At the ωB97X-D3(BJ) level, the gas-phase abstraction Ru(MeCp)2 + OH → Ru(cyclo[C(CH2)CHCHCHCH])(MeCp) + H2O shows a partial atomic charge (Hirshfeld) on Ru in product 1 of 0.30 e, an O-H distance (new bond, second product) of 0.96 Å, a MBO of the newly formed O–H bond in product 2 of 1.00 and a q(O) (Hirshfeld, second product) of -0.33 e.